Q: What does PET-MAD-S 1.6 (machine-learned potential) give for a neutral Au antisite on the Ru site (Au_Ru) in RuAuZn2 intermetallic (space group P4/mmm) (pure-element reservoirs, 32-atom supercell)?
A: The energy of formation is -0.03 eV.

Q: What does DFT (r2SCAN) give for a neutral Ta antisite on the Fe site (Ta_Fe) in magnesium iron tantalum oxide Mg2FeTaO6 (space group R3) (pure-element reservoirs, 40-atom supercell) (remark: not the ground state; doubtful)?
A: The energy of formation is -3.24 eV.

Q: What does PET-OMat-S (machine-learned potential) give for a neutral Ge vacancy defect (Vac_Ge) in ordered Ti5Ge1.5Si1.5 (space group P-62m) (pure-element reservoirs, 32-atom supercell)?
A: The energy of formation is 3.62 eV.

Task: estimate the optB88-vdW result for a neutral Hg antisite on the Zn site (Hg_Zn) (site 2 of 3) in Hg3Zn3SeTe5 (space group Pm) (pure-element reservoirs, 24-atom supercell) (remark: doubtful: it includes the strain energy of another functional's geometry).
Answer: energy of formation 1.13 eV

Q: What does r2SCAN+D3(BJ)-ATM give for a neutral H interstitial in Sc2PBi (space group R-3m) (28-atom cell, from the pure elements)?
A: The energy of formation is 0.71 eV.

Task: estimate the DFT (PBEsol) result for a neutral Au antisite on the Pt site (Au_Pt) in PtAu7 intermetallic (space group Fm-3m) (32-atom cell, Au-rich growth conditions).
Answer: energy of formation -0.01 eV

Task: estimate the SCAN+rVV10 result for a neutral Hf vacancy (site 2 of 2) in TiHf2NbC4 (space group P2/m) (32-atom cell, from the pure elements) (remark: doubtful: it includes the strain energy of another functional's geometry).
Answer: energy of formation 7.96 eV

Q: What does hybrid DFT (HSE06) give for a neutral Fe antisite on the vanadium site (Fe_V) in Ti2V3Fe intermetallic (space group R-3m) (pure-element reservoirs, 24-atom supercell) (remark: doubtful: it includes the strain energy of another functional's geometry)?
A: The energy of formation is 1.06 eV.